Computed values

## 1T-hafnium disulphide, P-for-S substitution (P_S)
r2SCAN+rVV10 results
remark: this charge state isn't settled
r_min(P–S), charge state q = +3: 2.14 Å
off-center displacement of P (charge state +3): 1.69 Å
r_min(P–Hf), charge state q = 0: 2.58 Å
off-center displacement of P (charge state 0): 0.06 Å

## hexagonal cadmium(II) sulfide, P-for-S substitution (P_S)
DD-RSH-CAM results
r_min(P–S), charge state q = +4: 2.07 Å
off-center displacement of P (charge state +4): 2.30 Å
r_min(P–S), charge state q = +3: 2.16 Å
off-center displacement of P (charge state +3): 2.23 Å
r_min(P–S), charge state q = +1: 2.19 Å
off-center displacement of P (charge state +1): 0.92 Å

## 2H-MoS2 (P63/mmc), P on Mo's site
DD-RSH-CAM results
remark: this charge state isn't settled
r_min(P–S), charge state q = 0: 2.19 Å
off-center displacement of P (charge state 0): 0.63 Å
r_min(P–S), charge state q = -1: 2.20 Å
off-center displacement of P (charge state -1): 0.61 Å
r_min(P–S), charge state q = -3: 2.27 Å
off-center displacement of P (charge state -3): 0.54 Å